With r²SCAN, we obtain for Zr5CuSn3 (space group P63/mcm, no. 193) a vib. free energy (50 K) of 26 meV/atom, a vib. free energy (100 K) of 21 meV/atom, a vib. free energy (200 K) of -1 meV/atom, a vib. free energy (298 K) of -34 meV/atom, a vib. free energy (600 K) of -179 meV/atom and a vib. free energy (1000 K) of -431 meV/atom.
Calculations on sulfur trioxide (space group P21/c, no. 14) with r2SCAN+rVV10 yield a vib. free energy (50 K) of 102 meV/atom, a vib. free energy (100 K) of 100 meV/atom, a vib. free energy (200 K) of 91 meV/atom, a vib. free energy (298 K) of 77 meV/atom, a vib. free energy (600 K) of 2 meV/atom and a vib. free energy (1000 K) of -147 meV/atom.
Calculations on WCo3 (space group Pmmn, no. 59) with r²SCAN (remark: without LO-TO splitting) yield a highest phonon wavenumber at q = 0 (without LO–TO splitting) of 280 cm-1.
Calculations on positive charge carriers (holes) in Pb2AuI7 (space group P-1, no. 2) with HSE06 with spin–orbit coupling yield a Seebeck coefficient at 900 K and a carrier concentration of 1e+18 cm⁻³ of 644 μV/K, a Seebeck coefficient at 900 K and a carrier concentration of 1e+19 cm⁻³ of 548 μV/K, a Seebeck coefficient at 900 K and a carrier concentration of 1e+20 cm⁻³ of 352 μV/K and a Seebeck coefficient at 900 K and a carrier concentration of 1e+21 cm⁻³ of 162 μV/K.
Calculations on WO2 (space group Fm-3m) with r2SCAN+U yield a crystal density of 11.78 g/cm3. As measured, WO2 (P21/c) has a density of 10.8 g/cm³.
Calculations on Al2SiTe (space group I-42d) with r2SCAN and r2SCAN+rVV10 yield an ω_LO,max of 489 cm-1.
Calculations on SrTi(BO3)2 (space group R-3) (at 600 K) with r²SCAN yield a κ_lat (a axis) of 3.6 W/(m K), a lattice thermal conductivity κ_l in the b direction of 3.6 W/(m K) and a c-axis lattice thermal conductivity of 1.8 W/(m K).
Calculations on U3O8(OH)2 (space group P-1) with r²SCAN yield an optical dielectric constant of 4.05, an ionic contribution to the dielectric constant of 7.76, an index of refraction (n) of 2.01, a n_max − n_min of 0.204, a sub-bandgap reflectance of 0.113 and an electronic polarizability of 26.0 Å³ per formula unit.